Calculated properties

Cr2PoTe2 (P-1, triclinic) by DFT (r2SCAN) => volume 26.6 Å^3/atom
CaMnBeP2 (P21/m) by DFT (r2SCAN) => bulk modulus K 73 GPa
ScRhP (P4/nmm) by DFT (r2SCAN) => volume 15.6 Å^3/atom
Co2Pd11In3S2 (I4/mmm, tetragonal), (001) facet by DFT (r2SCAN) => surface energy σ 0.90 J m⁻²
SrRh2Se4 (P2/c, monoclinic) by DFT (r2SCAN) => mass density 6.35 g/cm³, energy relative to the most stable decomposition products 178 meV atom⁻¹, cohesive energy per atom 4.12 eV/atom, N(E_F) 0.03 per eV per atom
SnGeTe3 (P-31m), (0001) surface by r2SCAN+rVV10 => surface energy σ 0.17 J m⁻²
Ba2BiNbO6 (Fm-3m, cubic), (210) facet by DFT (r2SCAN) => surface energy σ 0.69 J m⁻²
RaRhCuH6 (C2/m) by DFT (r2SCAN) => magnetization M 0.00 Bohr magnetons per atom
NiAlSi (P-62m, hexagonal) by DFT (r2SCAN) => mass density 4.95 g/cm³, energy relative to the most stable decomposition products 154 meV atom⁻¹, cohesive energy per atom 4.68 eV/atom, N(E_F) 0.30 per eV per atom
Ga8Si (I4/mmm) by DFT (r2SCAN) => magnetization M 0.00 Bohr magnetons per atom
Cu2P2O7 (copper(II) pyrophosphate) (Fdd2, orthorhombic) by a test of r2SCAN's magnetic order (no splitting calculated) => mean altermagnetic spin-splitting energy calculated with the HSE06 hybrid functional 0.000 eV
Fe2MoO4 (C2/m), start: HSE06 by G₀W₀@HSE06 => HSE06+G0W0 band gap 1.70 eV, minimum spin-conserving direct band gap (HSE06+G0W0) 1.98 eV, splitting between majority- and minority-spin conduction band edges in HSE06-based G0W0 1.09 eV, valence band edge spin splitting (HSE06+G0W0) 0.29 eV
AuIrO4 (C2/c, monoclinic) by DFT (r2SCAN) => volume 16.2 Å^3/atom
Na2Mn(SO4)2 (C2/c, monoclinic) by r2SCAN+U => maximum spin polarization of the current over all directions 0.00 %, maximal altermagnetic spin-splitting energy 0.00 eV, average altermagnetic spin splitting 0.000 eV
Rb2Li10Ca7B48F12 (P4/mmm, tetragonal) by r2SCAN+rVV10 => heat of formation -1.23 eV/atom
CuHfF2 (I-4, tetragonal) by DFT (r2SCAN) (remark: the magnetic order is undecided) => magnetization M 0.01 Bohr magnetons per atom
TiCo6Ga (Fm-3m, cubic) by DFT (PBEsol) => bulk modulus K 218 GPa
Fe3Te (P63/mmc, hexagonal) by DFT (r2SCAN) => mass density 7.78 g/cm³, energy relative to the most stable decomposition products 227 meV atom⁻¹, cohesive energy per atom 3.91 eV/atom, N(E_F) 0.12 per eV per atom
MnHfO3 (R3c, rhombohedral), (0001) facet by r2SCAN+U => surface energy σ 1.61 J m⁻²
NiGe2 (nickel digermanide) (Fm-3m, cubic), no spin by DFT (r2SCAN) => volume 15.3 Å^3/atom
Cu2ZrGeO6 (C2/m) by r2SCAN+U => largest atom-resolved magnetic moment 0.71 μB, spontaneous magnetization 0.00 T, FM stabilisation energy against the most favourable competing order -11 meV per magnetic atom
Lu2SnO4 (P212121, orthorhombic) by r2SCAN+rVV10 => mass density 8.86 g/cm³, energy relative to the most stable decomposition products 119 meV atom⁻¹, cohesive energy per atom 6.54 eV/atom
BeAlBO4 (Pc) by DFT (r2SCAN) => bulk modulus K 166 GPa
Cr5Ge (Cmmm) by DFT (r2SCAN) => mass density 6.80 g/cm³, energy relative to the most stable decomposition products 30 meV atom⁻¹, cohesive energy per atom 3.53 eV/atom, N(E_F) 0.76 per eV per atom